Simulation summary

r2SCAN + Boltzmann transport with a constant relaxation time predicts that BaCuAs (No. 194) (r2SCAN-optimized geometry) (remark: this method missed its lab check on Hall coefficients for a constant mean free path; without dispersion, so weakly bound layers or chains may lie too far apart; its Fermi surface is small, so slight doping could change this greatly; it has a gap, or nearly one, in some functional, so may be no metal; the mean Hall coefficient's sign depends on the scattering that is assumed; so anisotropic that a polycrystal's value can lie far from the mean) has a 295 K ordinary Hall coeff. (low field, B along a, − for electrons, + for holes) of -24.3 ×10⁻¹⁰ m³/C, a low-field ordinary Hall coefficient RH at 295 K for B ∥ c of 445 ×10⁻¹⁰ m³/C and a low-field ordinary Hall constant at 295 K, averaged over field directions (positive if hole-like) of 132 ×10⁻¹⁰ m³/C.
LAK + Boltzmann transport with a constant relaxation time gives Zr3Cu4Si2 (No. 189) (r2SCAN-optimized geometry) (remark: the same calculation in r2SCAN missed its lab check on Hall coefficients for a constant mean free path; a component's sign depends on the scattering that is assumed) a 295 K ordinary Hall coeff. (low field, B along a, − for electrons, + for holes) of -1.50 ×10⁻¹⁰ m³/C, a low-field ordinary Hall coefficient RH at 295 K for B ∥ c of 3.17 ×10⁻¹⁰ m³/C and a low-field ordinary Hall constant at 295 K, averaged over field directions (positive if hole-like) of 0.060 ×10⁻¹⁰ m³/C.
PBEsol + Boltzmann transport with a constant relaxation time gives LaIr2As2 (P4/nmm) (r2SCAN structure) (remark: the same calculation in r2SCAN missed its lab check on Hall coefficients for a constant mean free path) a 295 K ordinary Hall coeff. (low field, B along a, − for electrons, + for holes) of 3.34 ×10⁻¹⁰ m³/C, a low-field ordinary Hall coefficient RH at 295 K for B ∥ c of 3.86 ×10⁻¹⁰ m³/C and a low-field ordinary Hall constant at 295 K, averaged over field directions (positive if hole-like) of 3.52 ×10⁻¹⁰ m³/C.
r2SCAN + spin-orbit coupling + Boltzmann transport with a constant mean free path gives Zr4CuP (No. 124) (r2SCAN-optimized geometry) (remark: the same calculation in r2SCAN missed its lab check) a 295 K ordinary Hall coeff. (low field, B along a, − for electrons, + for holes) of 1.63 ×10⁻¹⁰ m³/C, a low-field ordinary Hall coefficient RH at 295 K for B ∥ c of 1.09 ×10⁻¹⁰ m³/C and a low-field ordinary Hall constant at 295 K, averaged over field directions (positive if hole-like) of 1.45 ×10⁻¹⁰ m³/C.
HSE06 + Boltzmann transport with a constant mean free path gives Sc3Cu4Ge4 (No. 71) (r2SCAN-relaxed structure, a < b < c) (remark: the same calculation in r2SCAN missed its lab check; a component's sign depends on the scattering that is assumed; so anisotropic that a polycrystal's value can lie far from the mean) a 295 K ordinary Hall coeff. (low field, B along a, − for electrons, + for holes) of 5.84 ×10⁻¹⁰ m³/C, an ordinary RH at 295 K (H ∥ b, low-field limit, negative if electron-like) of 6.21 ×10⁻¹⁰ m³/C, a low-field ordinary Hall coefficient RH at 295 K for B ∥ c of 10.9 ×10⁻¹⁰ m³/C and a low-field ordinary Hall constant at 295 K, averaged over field directions (positive if hole-like) of 7.64 ×10⁻¹⁰ m³/C.
LAK + Boltzmann transport with a constant relaxation time gives PuNi3-type YIr3 (r2SCAN-optimized geometry) (remark: the same calculation in r2SCAN missed its lab check on Hall coefficients for a constant mean free path) a 295 K ordinary Hall coeff. (low field, B along a, − for electrons, + for holes) of 3.42 ×10⁻¹⁰ m³/C, a low-field ordinary Hall coefficient RH at 295 K for B ∥ c of 3.18 ×10⁻¹⁰ m³/C and a low-field ordinary Hall constant at 295 K, averaged over field directions (positive if hole-like) of 3.34 ×10⁻¹⁰ m³/C.
LAK + Boltzmann transport with a constant mean free path predicts that Li2AuSb (No. 216) (r2SCAN-optimized geometry) (remark: the same calculation in r2SCAN missed its lab check; the lattice has imaginary phonons at 295 K in one or more functionals) has an initial slope dρ_H/dB of the ordinary Hall resistivity at 295 K (negative if electron-like) of -47.1 ×10⁻¹⁰ m³/C.
r2SCAN + spin-orbit coupling + Boltzmann transport with a constant mean free path predicts that SrPdGe3 (No. 107) (r2SCAN-optimized geometry) (remark: the same calculation in r2SCAN missed its lab check; a component's sign depends on the scattering that is assumed) has a 295 K ordinary Hall coeff. (low field, B along a, − for electrons, + for holes) of -1.13 ×10⁻¹⁰ m³/C, a low-field ordinary Hall coefficient RH at 295 K for B ∥ c of 1.94 ×10⁻¹⁰ m³/C and a low-field ordinary Hall constant at 295 K, averaged over field directions (positive if hole-like) of -0.107 ×10⁻¹⁰ m³/C.
PBEsol + Boltzmann transport with a constant mean free path gives LiPd (No. 187) (r2SCAN-optimized geometry) (remark: the same calculation in r2SCAN missed its lab check; so anisotropic that a polycrystal's value can lie far from the mean) a 295 K ordinary Hall coeff. (low field, B along a, − for electrons, + for holes) of -2.13 ×10⁻¹⁰ m³/C, a low-field ordinary Hall coefficient RH at 295 K for B ∥ c of 0.778 ×10⁻¹⁰ m³/C and a low-field ordinary Hall constant at 295 K, averaged over field directions (positive if hole-like) of -1.16 ×10⁻¹⁰ m³/C.
r2SCAN + Boltzmann transport with a constant relaxation time gives ScRhSi (Pnma) (r2SCAN structure, axes b < a < c) (remark: this method missed its lab check on Hall coefficients for a constant mean free path; the mean Hall coefficient's sign depends on the scattering that is assumed) a 295 K ordinary Hall coeff. (low field, B along a, − for electrons, + for holes) of 2.25 ×10⁻¹⁰ m³/C, an ordinary RH at 295 K (H ∥ b, low-field limit, negative if electron-like) of 1.63 ×10⁻¹⁰ m³/C, a low-field ordinary Hall coefficient RH at 295 K for B ∥ c of -3.25 ×10⁻¹⁰ m³/C and a low-field ordinary Hall constant at 295 K, averaged over field directions (positive if hole-like) of 0.213 ×10⁻¹⁰ m³/C.
LAK + Boltzmann transport with a constant mean free path gives LuNi4P2 (No. 136) (r2SCAN-optimized geometry) (remark: the same calculation in r2SCAN missed its lab check) a 295 K ordinary Hall coeff. (low field, B along a, − for electrons, + for holes) of 0.966 ×10⁻¹⁰ m³/C, a low-field ordinary Hall coefficient RH at 295 K for B ∥ c of 5.85 ×10⁻¹⁰ m³/C and a low-field ordinary Hall constant at 295 K, averaged over field directions (positive if hole-like) of 2.59 ×10⁻¹⁰ m³/C.
HSE06 + Boltzmann transport with a constant relaxation time gives Ta3Ru5B2 (No. 127) (r2SCAN-optimized geometry) (remark: the same calculation in r2SCAN missed its lab check on Hall coefficients for a constant mean free path; so anisotropic that a polycrystal's value can lie far from the mean) a 295 K ordinary Hall coeff. (low field, B along a, − for electrons, + for holes) of -8.73 ×10⁻¹⁰ m³/C, a low-field ordinary Hall coefficient RH at 295 K for B ∥ c of 29.4 ×10⁻¹⁰ m³/C and a low-field ordinary Hall constant at 295 K, averaged over field directions (positive if hole-like) of 3.97 ×10⁻¹⁰ m³/C.